oxygen vacancy in amorphous InGaZnO₄ (168-atom supercell, sample 1) was studied in HSE06 (relaxed in HSE06) + transition-state theory with r²SCAN prefactors (remark: a learned potential made the glass; not checked against measurements; the highest saddle's energy is only estimated), where its log₁₀ Dq (cm² s⁻¹), q = +2, at 100 °C equals -22.9, its log₁₀ Dq (cm² s⁻¹), q = +2, at 200 °C equals -18.3, its log₁₀ Dq (cm² s⁻¹), q = +2, at 300 °C equals -15.3 and its log₁₀ Dq (cm² s⁻¹), q = +2, at 400 °C equals -13.3.